Calculations on a free-standing ZrO2 slab (parent phase: monoclinic P21/c, orientation: (001), cation layers: 6) (2×1 cell with bare faces: 1 Ge substituted for Zr, 54 Å² cell, dopant layer = 2nd cation layer from the surface) with one-shot HSE06 on r²SCAN+rVV10 orbitals and geometries (remark: the same calculation in r2SCAN+rVV10 missed its lab check; the doped film is only metastable with the dopants in the middle) yield a segregation energy of Ge from the film's middle, negative if favorable of -0.312 eV per Ge.